Within r2SCAN+rVV10, Ti substituting for Sc (site 1 of 3) in Sc3MnS6 (R3) (1 in 9) is found to have a density of states within about 0.4 eV of the Fermi level of 0.225 states/eV per atom, a spin polarisation near the Fermi level of 98.36 %, a net spin moment of the cell of 13 μB and a largest spin moment on one atom of 4.288 μB.

The (010) face of LiC₂HO₂ (P-1, #2) (14.1 Å slab) was studied in PBEsol, where its electron affinity equals 3.3 eV.

The (11-20) surface of HfZrSbAs (P-3m1) (7.7 Å film) was studied in PBEsol, where its surface energy equals 1.6 J/m².

Germanium incorporated on the phosphorus sublattice (GeP) (site 1 of 6) in ordered In₀.₅Al₀.₅P (Cm, #8) (on 1 of 18 sublattice sites) was studied in r2SCAN (remark: doubtful), where its substitution energy equals 1.9 eV.